Computed values

* bare Cu(111), surface Cu atom (bonded to 9 Cu, and to Zr of the adsorbate; 0.3 Å below the adsorbate-free surface's top heavy atom) beside intact adsorbed ZrCl4, coverage 1.14 per nm²: RPBE ΔSCF on r²SCAN+rVV10 geometries (remark: its lab check passed, but had no case like this) copper 2p3/2 electron binding energy below the Fermi level after calibration against a single experimental peak 933.33 eV, Cu 2p3/2 CLS relative to the substrate component 0.52 eV